Simulation summary

* monoclinic Pt4S4Se3Te (Pm, no. 6), antimony incorporated on the sulfur sublattice (Sb_S) (site 3 of 4), 1-in-8 replacement: rVV10 energy of substitution 0.37 eV
* orthorhombic ordered Sn0.125Ge0.625Si0.25 (Pmm2, no. 25), antimony incorporated on the tin sublattice (Sb_Sn), 1-in-4 replacement: PET-OMat-S (machine-learned potential) energy of substitution 0.29 eV